Calculations on WMo2SnSe8 (P3m1) with PBEsol+SOC yield a calculated band gap Eg of 0.0 eV.

With MACE-MPA-0 (machine-learned potential), we obtain for Sc₃Sb₂Te (P6₃/mmc) (+2% [11̄00] uniaxial strain) a mean atomic volume of 26 A^3/atom.